Calculated properties

C (Fd-3m), under a constant hydrostatic pressure of 8 GPa, in shear on (111) along [11-2], other stresses relaxed, stress and strain counted from the hydrostatic state; r2SCAN; minimum C–C distance at maximum stress among atoms that are neighbors in the unstrained crystal 1.48 angstrom; maximum C-C distance at maximum stress among pairs that are neighbors at zero strain 1.68 angstrom